* hexagonal NaTlF4 in P63mc: r2SCAN meta-GGA magnetic moment 0.00 μB/atom
* CaIn in I4/mmm: r2SCAN meta-GGA magnetic moment 0.00 μB/atom
* orthorhombic Y6Mg5Si4 in Immm: r2SCAN meta-GGA magnetic moment 0.04 μB/atom
* tetragonal Nb2ReRuAu2 in P4mm: r2SCAN meta-GGA (remark: the magnetic order is undecided) magnetic moment 0.10 μB/atom
* cubic FeCo3Al4 in Im-3m: r2SCAN meta-GGA magnetic moment 0.00 μB/atom
* monoclinic Na13Ta3W2Se20 in Cc: r2SCAN+rVV10 magnetic moment 0.00 μB/atom
* spinel CoCr2O4 in Fd-3m: r2SCAN+U magnetic moment 0.43 μB/atom [expt.: saturation moment per atom 0.0257 μB (spinel, 0 K)]
* CdZn2Be2S5 in P1: r2SCAN+rVV10 magnetic moment 0.00 μB/atom
* rhombohedral Li4MgAs2 in R-3m: HSE06+D3 magnetic moment 0.00 μB/atom
* triclinic Ag15B16BrO32 in P1: r2SCANh magnetic moment 0.00 μB/atom
* Ba2Pa2O7 in Fd-3m: r2SCAN meta-GGA magnetic moment 0.00 μB/atom
* orthorhombic Hf3NiPt2AlSnSb in Imm2: r2SCAN meta-GGA magnetic moment 0.00 μB/atom